DFT results

N(CH3)2 on Al/Ni-terminated NiAl(110) with 7.5 preadsorbed Cl atoms/nm² (0.94 nm² cell) was studied in r2SCAN+rVV10//rev-vdW-DF2 (remark: the same calculation in rev-vdW-DF2 missed its lab check on clean surfaces), where its formation energy taking CH4(g), NH3(g) and H2(g) as reference states equals 1.88 eV and its E_ads − E_ads(clean surface), positive if weaker equals 0.18 eV.
CH3O on Co/Si-terminated CoSi(100) was studied in r2SCAN+rVV10//rev-vdW-DF2 (remark: the same calculation in rev-vdW-DF2 missed its lab check; the energy of spin polarization is rev-vdW-DF2's; the slab's lower magnetic state isn't used), where its formation energy taking CH4(g), H2O(g) and H2(g) as reference states equals 0.12 eV.